DFT results

formula  space group  case  theory  remark  result
α-cristobalite SiO2(101) with 2.4 OSiMe3 and 2.4 OH per nm²  -  B atom (bonded to 3 F, and to O of the surface) of intact adsorbed BF3, coverage 0.61 per nm²  r2SCAN on r2SCAN+rVV10 geometries  one of several forms of this termination  net Bader charge of the boron atom in the ground state 2.46 e; QTAIM charge of B in the presence of the core hole, including the hole's charge 2.35 e; change in adsorbate Bader electron population from the ground state to the core-hole state (overestimates electron transfer) 0.35
silicon  Fd3̄m  B_Si at the (111) intrinsic stacking fault, defect charge of -1  r2SCAN (VASP)  -  QTAIM charge of B in the site adjacent to the fault plane -1.1 e; d_min(B–Si) at the site closest to the fault plane 2.084 Å; off-center displacement of B at the site closest to the fault plane 0.00 Å; Bader charge of B far from the fault -1.2 e; d_min(B–Si) far from the fault 2.084 Å; B off-site displacement (far from the fault plane) 0.00 Å
h-BN  P63/mmc  vacancy of N, at the measured lattice, charge -1, atom: B with 2 N at 1.57 Å and 2 B at 2.03 to 2.06 Å, 1.1 Å from the defect  r2SCAN  the vacancy's electrons may be shared out unevenly  net Bader charge on B in the ground state 1.17 e; Δq_Bader(B) relative to the pristine bulk -1.05 e
silicon carbide  F4̄3m  B replacing C at the coherent twin interface with (111) twin plane, rotational twin, charge state -1  r2SCAN  -  QTAIM charge of B in the site adjacent to the fault plane -2.92 e; nearest-neighbor distance of B on the site nearest the fault plane 1.905 Å; Bader charge of B far from the fault -2.93 e; shortest interatomic distance to B at a site far from the fault 1.907 Å